Computed values

With PBEsol on HSE06 geometries, we obtain for the F-Zr pair (F_O–Zr_Hf) in monoclinic HfO2 (charge 0, spin 1/2, on the O site with 3 Hf at a mean 2.08 Å, about C1 symmetry, nucleus: Hf with 7 O at 2.05 to 2.25 Å, 3.36 Å from the atom with the most spin) (remark: hardly checked against measurements for such a metal; the isotropic part lacks core polarization) an isotropic component of the ¹⁷⁷Hf hyperfine tensor of 18.9 MHz and a dipolar ¹⁷⁷Hf hyperfine coupling constant T (A∥ = a_iso + 2T) of -0.69 MHz.